Calculated properties

1. BaCdSbCl (P4/nmm): DFT-r2SCAN crystallographic density D_x 5.52 g/cm3, energy above the convex hull of competing phases 24 meV/atom, cohesion energy 3.26 eV per atom
2. La3Hg4Ge (lanthanum mercury germanide) (I4/mcm): DFT-r2SCAN crystallographic density D_x 9.69 g/cm3, energy above the convex hull of competing phases 24 meV/atom, cohesion energy 2.84 eV per atom, DOS(E_F) 0.97 per eV per atom
3. cobalt(III) oxyhydroxide (Pmn2_1), no spin: r2SCAN+U crystallographic density D_x 5.58 g/cm3; vs measured: CoO(OH) (heterogenite, R-3m): density = 4.931 g/cm³ (calculated from X-ray cell)
4. K2(NO3)I (R32): DFT-r2SCAN crystallographic density D_x 2.47 g/cm3, energy above the convex hull of competing phases 31 meV/atom, cohesion energy 3.52 eV per atom
5. ScNbAs2 (scandium niobium arsenide) (P6_3/mmc): DFT-r2SCAN crystallographic density D_x 6.20 g/cm3, energy above the convex hull of competing phases 89 meV/atom, cohesion energy 5.15 eV per atom, DOS(E_F) 0.08 per eV per atom
6. SrBeSbH (P3m1): r2SCAN+rVV10 crystallographic density D_x 4.81 g/cm3, energy above the convex hull of competing phases -98 meV/atom, cohesion energy 3.49 eV per atom
7. chalcopyrite magnesium silicon arsenide: r2SCAN+rVV10 crystallographic density D_x 3.62 g/cm3, cohesion energy 3.60 eV per atom
8. YInP2Se6 (P2_1): DFT-r2SCAN crystallographic density D_x 4.64 g/cm3, energy above the convex hull of competing phases 80 meV/atom, cohesion energy 3.56 eV per atom
9. niobium(V) oxynitride (I4_1md): optB86b-vdW crystallographic density D_x 5.16 g/cm3
10. Y4Ag3Si (yttrium silver silicide) (P4/mmm): DFT-r2SCAN crystallographic density D_x 6.31 g/cm3, DOS(E_F) 0.479 per eV per atom
11. LiSnO(OH) (Pmn21): optB86b-vdW crystallographic density D_x 4.24 g/cm3
12. Be(N3)Cl (C2/m): r2SCAN+rVV10 crystallographic density D_x 1.85 g/cm3, energy above the convex hull of competing phases 328 meV/atom, cohesion energy 4.34 eV per atom
13. LiHo(CO3)2 (R-3): DFT-r2SCAN crystallographic density D_x 4.60 g/cm3, energy above the convex hull of competing phases 17 meV/atom
14. InPS4 (I-4): optB86b-vdW crystallographic density D_x 3.15 g/cm3, energy above the convex hull of competing phases 1 meV/atom; vs measured: density = 3.16 g/cm³ (tetragonal)
15. LiMgN (Pnma): DFT-r2SCAN crystallographic density D_x 2.43 g/cm3, energy above the convex hull of competing phases -63 meV/atom, cohesion energy 3.47 eV per atom; vs measured: LiMgN (antifluorite type): density = 2.41 g/cm³
16. Lu2PBr (R-3m): DFT-r2SCAN crystallographic density D_x 8.33 g/cm3, cohesion energy 4.80 eV per atom, DOS(E_F) 0.319 per eV per atom
17. chromium monosulfide (P4_2/mmc): DFT-r2SCAN crystallographic density D_x 3.46 g/cm3, energy above the convex hull of competing phases 109 meV/atom, cohesion energy 4.01 eV per atom; vs measured: CrS (monoclinic, C2/c): density = 4.14 g/cm³; CrS (phase not stated): cohesive energy = 824 kJ/mol (heats of formation)
18. CdGe(PO4)2 (C2/m): DFT-r2SCAN crystallographic density D_x 4.56 g/cm3, energy above the convex hull of competing phases 8 meV/atom, cohesion energy 4.98 eV per atom
19. La3LuO (lanthanum lutetium oxide) (Pm-3m), no spin: DFT-r2SCAN crystallographic density D_x 7.29 g/cm3, cohesion energy 5.02 eV per atom, DOS(E_F) 0.723 per eV per atom
20. Cd7In2Te10 (cadmium indium telluride) (C2): r2SCAN+rVV10 crystallographic density D_x 5.73 g/cm3, energy above the convex hull of competing phases 15 meV/atom, cohesion energy 2.57 eV per atom
21. platinum tetraiodide (Cmmm): rev-vdW-DF2 crystallographic density D_x 7.01 g/cm3, energy above the convex hull of competing phases 39 meV/atom, DOS(E_F) 0.44 per eV per atom; vs measured: PtI4 (phase not stated): density = 6.064 g/cm³ (298 K)
22. Na2CaHg (P4mm): DFT-r2SCAN crystallographic density D_x 3.72 g/cm3, energy above the convex hull of competing phases 32 meV/atom, cohesion energy 1.44 eV per atom, DOS(E_F) 0.52 per eV per atom
23. LiAlGe (lithium aluminum germanide) (P4/nmm): DFT-PBEsol crystallographic density D_x 3.29 g/cm3, DOS(E_F) 0.19 per eV per atom
24. ZnBr3Cl (C2/c): r2SCAN+rVV10 crystallographic density D_x 3.65 g/cm3, energy above the convex hull of competing phases 31 meV/atom, cohesion energy 2.17 eV per atom
25. Sr-Au compound SrAu2 (P6/mmm): DFT-PBEsol crystallographic density D_x 10.85 g/cm3, DOS(E_F) 0.30 per eV per atom
26. anhydrous zinc sulfate (I-4): DFT-r2SCAN crystallographic density D_x 2.99 g/cm3, energy above the convex hull of competing phases 15 meV/atom, cohesion energy 4.18 eV per atom; vs measured: ZnSO4 (Pnma): cohesive energy = 2389 kJ/mol (enthalpy of atomisation at 298.15 K); ZnSO4 (zinkosite, Pnma): density = 3.883 g/cm³ (298 K)
27. KPd2O3 (potassium palladium oxide) (R-3m): DFT-r2SCAN crystallographic density D_x 5.00 g/cm3, energy above the convex hull of competing phases -65 meV/atom, cohesion energy 3.85 eV per atom
28. SrMg2N2 (strontium magnesium nitride) (P-3m1): DFT-r2SCAN crystallographic density D_x 3.81 g/cm3, energy above the convex hull of competing phases -30 meV/atom, cohesion energy 3.83 eV per atom
29. beta-GaSe (P63/mmc): r2SCAN+rVV10 crystallographic density D_x 5.02 g/cm3, energy above the convex hull of competing phases -90 meV/atom, cohesion energy 3.54 eV per atom; vs measured: density = 5.03 g/cm³ (hexagonal)
30. Pd-Cu-Al compound Pd3CuAl6 (P-3m1): DFT-r2SCAN crystallographic density D_x 5.76 g/cm3, energy above the convex hull of competing phases 41 meV/atom, cohesion energy 4.40 eV per atom, DOS(E_F) 0.27 per eV per atom
31. AcNbO4 (actinium niobium oxide) (I4_1/a): r2SCAN+rVV10 crystallographic density D_x 7.03 g/cm3, energy above the convex hull of competing phases -99 meV/atom, cohesion energy 7.13 eV per atom
32. Ge2S3 (Cmcm): r2SCAN+rVV10 crystallographic density D_x 3.18 g/cm3, energy above the convex hull of competing phases 33 meV/atom, cohesion energy 3.80 eV per atom